Computed values

An O atom (bonded to 1 Ga and 2 Zn at 1.80 to 1.98 Å) in amorphous InGaZnO4 of low density (5.53 g/cm³) (defect-free, quenched sample 7) was studied in LAK on r²SCAN geometries (remark: such values missed their lab check; a learned potential made the glass), where its quadrupole coupling C_Q of ¹⁷O equals 3.59 MHz.